Computed values

Q: What does PBEsol ΔSCF on r²SCAN+rVV10 geometries give for a Cl atom (bonded to Zr, and to 2 Hf of the surface) of intact adsorbed ZrCl4 on amorphous HfO2 surface at a coverage of 6.7 F atoms per nm² (coverage 0.84 per nm²) (remark: its lab check passed, but had no case like this; one small patch, and a learned potential made the glass; the surface is metastable, as it has a lower form; a bond of the surface opens)?
A: The EB(Cl 2p3/2) (adsorbate-free surface E_vac = 0, calibrated to one experimental line) is 204.97 eV.